DFT results

The Cd_Sn defect in rutile SnO2 (charge +1, spin 3/2, about C1 symmetry, nucleus: Sn with 6 O at 1.99 to 2.11 Å, 2.11 Å from the atom with the most spin) was studied in HSE06 (remark: the isotropic part lacks core polarization), where its smallest-magnitude ¹¹⁹Sn A-tensor principal component equals 48.6 MHz, its A(¹¹⁹Sn) principal value (middle in magnitude) equals 51.1 MHz and its largest-magnitude ¹¹⁹Sn A-tensor principal component equals 54.9 MHz.